sapphire (Al₂O₃), Y-for-Al substitution next to a F-for-O substitution, charge 0, spin 1/2, about C1 symmetry, nucleus: O with 4 Al at 1.85 to 1.96 Å, 3.53 Å from the atom with the most spin by HSE (remark: this charge is never the stable one) -> spin-up minus spin-down p occupation in the atom's PAW sphere 0.018 electrons